HCOOH* dissociation into HCO* and OH* on Ru(0001) with 5.9 preadsorbed CH3 per nm² (1.02 nm² cell) was studied in r2SCAN+rVV10//rev-vdW-DF2 (remark: the same calculation in rev-vdW-DF2 missed its lab check on clean surfaces' barriers; an adsorbed state may be short-lived), where its E_a,rev (from separately adsorbed products) equals 0.71 eV.